{"formula": "melt-quenched amorphous InGaZnO4 (quench rate 3 K/ps)", "case": "O atom (of a hydroxyl; neighbours Zn at 2.11 Å (which has 5 O), In at 2.24 Å (6 O), Zn at 2.48 Å (5 O); H at 0.988 Å; 0.99 Å from the defect) at interstitial H (charge -1; as a hydroxyl; nearest metals In at 2.5 Å, In at 2.5 Å, In at 2.7 Å, Zn at 2.8 Å and Zn at 2.8 Å)", "xc": "HSE06 on r²SCAN geometries", "remark": "such values missed their lab check; a learned potential made the glass; it may ionize in a larger cell; metals trap two of the electrons, and in HSE06 such forms are almost never as stable as charge +1; includes a lasting rearrangement of the glass", "nuclear quadrupole coupling constant C_Q of ¹⁷O [MHz]": -5.29, "quadrupolar asymmetry parameter η_Q": 0.71}